Calculated properties

With DFT-LDA, we obtain for WRu3 (Pmm2) (remark: doubtful: it includes the strain energy of another functional's geometry) an energy relative to the P63/mmc structure of 39.35 meV/atom.
With HSE03+SOC, we obtain for ZrAs (zirconium monoarsenide) (P63mc) (remark: doubtful: it includes the strain energy of another functional's geometry) an energy relative to the P63/mmc structure of 853.9 meV/atom.
With MACE-MPA-0 (machine-learned potential), we obtain for Hf2InC (R3m) an energy relative to the P63/mmc structure of 15.78 meV/atom.
Calculations on RhAl3 (Cmcm) with DFT-LDA (remark: doubtful: it includes the strain energy of another functional's geometry) yield an energy relative to the P63/mmc structure of -6.93 meV/atom.
With RPA@r2SCAN, we obtain for V2CGe (R3m) an energy relative to the P63/mmc structure of 31.16 meV/atom.